Simulation summary

formula, case, theory, remark, "classical activation energy for hole capture at charge +1, from the CC diagram [eV]", "non-radiative hole-capture barrier by Marcus theory, starting from charge state +1 [eV]"
monoclinic HfO₂, "La(Hf) defect, net magnetization 3 μB (q = +2), 2 μB (q = +1)", HISS, "the same atoms are lower as another defect; the host also self-traps holes; from an extrapolated curve; such barriers missed their lab check, and real ones can be far lower", 0.08, 0.08